DFT results

## CrSi2 (I4/mmm), Ta_Cr defect, on 1 of 9 sublattice sites
SevenNet-l3i5 (machine-learned potential) results
substitutional energy: 1.0 eV

## WMoSe2Te2 (P-6m2), vanadium incorporated on the W sublattice, on 1 of 4 sublattice sites
PBE results
remark: doubtful: it includes the strain energy of another functional's geometry
substitutional energy: -0.5 eV

## In2PAs (Pmn21), Si substituting for As, 1 in 8
LDA results
remark: doubtful: it includes the strain energy of another functional's geometry
substitutional energy: 1.4 eV

## pyrite-type OsS2 (Pa-3), Cl substituting for S, 1 in 32
r2SCAN results
substitutional energy: 1.3 eV

## GeBi2Te4 (R-3m), As_Te defect (6-fold site), on 1 of 16 sublattice sites
PET-OMat-S (machine-learned potential) results
remark: doubtful: it includes the strain energy of another functional's geometry
substitutional energy: 0.8 eV

## AlB2N3 (Imm2), S substituting for N (4-fold site), 1 in 15
PBE+D2 results
remark: doubtful: it includes the strain energy of another functional's geometry
substitutional energy: 5.9 eV

## InGa3Te2Se2 (P3m1), Pb_Ga defect (next to 1 Ga and 3 Te), on 1 of 12 sublattice sites
PBE+D3(BJ) results
substitutional energy: 1.4 eV

## ScGe2NbO8 (I-4), Sb_Ge defect (site 1 of 2), on 1 of 4 sublattice sites
PBEsol results
remark: doubtful
substitutional energy: 2.2 eV

## C11b Cr2Al (I4/mmm), Pb substituting for Al, 1 in 9
MACE-MPA-0 (machine-learned potential) results
substitutional energy: 2.9 eV

## Pb2SSe (R-3m), P substituting for Se, 1 in 7
PBEsol results
substitutional energy: 1.4 eV

## Li2Si (R-3m), Cd_Li defect (11-fold site), on 1 of 16 sublattice sites
PBE+D3 results
substitutional energy: 0.2 eV

## Cu3TeS3Cl (R3m), Se_Cl defect, on 1 of 4 sublattice sites
PBEsol results
substitutional energy: 1.4 eV

## LuYO3 (P3m1), Zr_Lu defect, 1-in-6 doping, with +1% equibiaxial strain parallel to (0001)
PET-OMat-S+D3(BJ) (machine-learned potential) results
substitutional energy: 1.7 eV

## CoSi2 (R-3m), Al_Co defect, 1-in-8 doping, with -2.25% equibiaxial strain parallel to (111)
PBEsol results
substitutional energy: 3.2 eV

## Ga3PAsSb (P3m1), Bi substituting for Sb, 1 in 4
PBE+D3(BJ) results
remark: doubtful: it includes the strain energy of another functional's geometry
substitutional energy: 0.5 eV

## HfGeO4 (I41/a), Sb_Ge defect, on 1 of 4 sublattice sites
PBEsol results
remark: doubtful
substitutional energy: 2.7 eV

## B1 ZnO, Sb_Zn defect, on 1 of 27 sublattice sites
PBE results
substitutional energy: 2.5 eV

## WMoCuAl5 (P4/mmm), Ta_Mo defect, on 1 of 4 sublattice sites
revPBE results
remark: doubtful: it includes the strain energy of another functional's geometry
substitutional energy: 0.1 eV

## ZnGa2S4, In substituting for Zn in a sheet, 1 in 4
LDA results
remark: doubtful: it includes the strain energy of another functional's geometry
substitutional energy: 0.7 eV

## NaLaO2 (R-3m), Zn substituting for Na, 1 in 7
PET-OMat-S+D3(BJ) (machine-learned potential) results
substitutional energy: 2.8 eV

## TiSn2S6 (P-3m1), Ta_Ti defect, on 1 of 4 sublattice sites
LDA results
remark: doubtful: it includes the strain energy of another functional's geometry
substitutional energy: 0.7 eV

## hcp Cu (P63/mmc), Co_Cu defect, on 1 of 36 sublattice sites
PET-OMat-S (machine-learned potential) results
substitutional energy: 0.7 eV

## zinc-blende GaSb (F-43m), Sn_Ga defect, on 1 of 16 sublattice sites
PBEsol results
remark: doubtful
substitutional energy: 0.5 eV

## cubic perovskite SrZrO3, vanadium incorporated on the Zr sublattice, on 1 of 8 sublattice sites
PBE results
remark: doubtful
substitutional energy: 3.4 eV